Computed values

Compound; Space group; System; Theory; Remark; Surface formation energy [J m⁻²]
Tb₄FeCr₃O₁₂; No. 14; (001) face; r²SCAN+rVV10; -; 1.9
Hf₂TiPt₃Zn₃; No. 63; (130) face; DFT (r2SCAN); -; 1.7
K₂BaMo₂O₈; No. 166; (0001) face; r²SCAN+rVV10; -; 0.4
pyrochlore La₂Sn₂O₇; -; (111) face; DFT (r2SCAN); -; 1.4
Co₄Si₃O₁₂; No. 122; (103) face, NM calculation; DFT (r2SCAN); may be polar; 1.6
CaGeO₃; No. 148; (0001) face; DFT (r2SCAN); -; 0.9
chalcopyrite BeSiN2; I-42d; (112) surface; DFT (r2SCAN); -; 3.4
Ni₅SbTe₂; No. 139; (001) face, NM calculation; r²SCAN+rVV10; -; 0.2
Li₂ZnSnTe₄; No. 82; (101) face; r²SCAN+rVV10; may be polar; 0.4
CaLaFeO₄; No. 36; (100) face; r²SCAN+U; -; 1.0
In₇GaSe₈; No. 160; (112̄0) face; DFT (r2SCAN); -; 0.7
Sc₃B₄S; No. 166; (0001) face; DFT (r2SCAN); -; 1.6
Li3TaO4; C2/m; (021) surface; DFT-PBEsol; -; 0.8
Be₃H₂F₄; No. 5; (111̄) face; r²SCAN+rVV10; -; 0.8
SrAcGaTiO₆; No. 131; (210) face; DFT (r2SCAN); -; 1.4
In₄Se₅; No. 87; (101) face; DFT (r2SCAN); -; 0.3